First-principles data

At the MACE-MPA-0 (machine-learned potential) level, Ti3InO (No. 65) (remark: without LO-TO splitting) shows a maximum zone-center phonon frequency (no LO-TO splitting) of 483 1/cm.